DFT results

We ran r2SCAN on La$_3$YV$_4$O$_{16}$ [C222] (remark: signs depend on the cell's orientation) and found that its piezoelectric matrix element e$_{14}$ (stress-charge form) is -0.06 C m⁻², its piezoelectric matrix element e$_{25}$ (stress-charge form) is 0.04 C m⁻² and its piezoelectric matrix element e$_{36}$ (stress-charge form) is 0.04 C m⁻².

We ran r2SCAN and PBEsol on Gd$_4$Al$_4$O$_{11}$ [Pm] (remark: signs depend on the cell's orientation) and found that its piezoelectric matrix element e$_{31}$ (stress-charge form) is -0.17 C m⁻², its piezoelectric matrix element e$_{32}$ (stress-charge form) is 0.00 C m⁻², its piezoelectric matrix element e$_{33}$ (stress-charge form) is 0.02 C m⁻² and its piezoelectric matrix element e$_{35}$ (stress-charge form) is -0.05 C m⁻².

We ran PBEsol+U on CrTaNbO$_6$ [P4$_2$nm] (remark: signs depend on the cell's orientation) and found that its piezoelectric matrix element e$_{15}$ (stress-charge form) is -0.02 C m⁻², its piezoelectric matrix element e$_{31}$ (stress-charge form) is 0.10 C m⁻² and its piezoelectric matrix element e$_{33}$ (stress-charge form) is -0.42 C m⁻².

When Sm$_3$CuSiS$_7$ [P6$_3$] is calculated with r2SCAN (remark: signs depend on the cell's orientation), the piezoelectric matrix element e$_{14}$ (stress-charge form) is -0.08 C m⁻², the piezoelectric matrix element e$_{15}$ (stress-charge form) is -0.25 C m⁻², the piezoelectric matrix element e$_{31}$ (stress-charge form) is -0.42 C m⁻² and the piezoelectric matrix element e$_{33}$ (stress-charge form) is 0.92 C m⁻².

When ordered Mg$_{0.5}$Zn$_{0.5}$F$_2$ [Pnc2] is calculated with r2SCAN (remark: signs depend on the cell's orientation), the piezoelectric matrix element e$_{15}$ (stress-charge form) is -0.08 C m⁻², the piezoelectric matrix element e$_{24}$ (stress-charge form) is 0.16 C m⁻², the piezoelectric matrix element e$_{31}$ (stress-charge form) is -0.08 C m⁻², the piezoelectric matrix element e$_{32}$ (stress-charge form) is 0.07 C m⁻² and the piezoelectric matrix element e$_{33}$ (stress-charge form) is -0.06 C m⁻².

When LiBa$_4$CuO$_4$(CO$_3$)$_2$ [I-42m] is calculated with r2SCAN (remark: signs depend on the cell's orientation), the piezoelectric matrix element e$_{14}$ (stress-charge form) is 0.42 C m⁻² and the piezoelectric matrix element e$_{36}$ (stress-charge form) is 0.13 C m⁻².

We ran r2SCAN+U and HSE06 on rodolicoite (FePO$_4$) (remark: signs depend on the cell's orientation) and found that its piezoelectric matrix element e$_{11}$ (stress-charge form) is 0.13 C m⁻² and its piezoelectric matrix element e$_{14}$ (stress-charge form) is 0.02 C m⁻².

We ran r2SCAN on CdGaON [Pca2$_1$] (remark: signs depend on the cell's orientation) and found that its piezoelectric matrix element e$_{15}$ (stress-charge form) is -0.35 C m⁻², its piezoelectric matrix element e$_{24}$ (stress-charge form) is -0.40 C m⁻², its piezoelectric matrix element e$_{31}$ (stress-charge form) is -0.58 C m⁻², its piezoelectric matrix element e$_{32}$ (stress-charge form) is -0.70 C m⁻² and its piezoelectric matrix element e$_{33}$ (stress-charge form) is 1.39 C m⁻².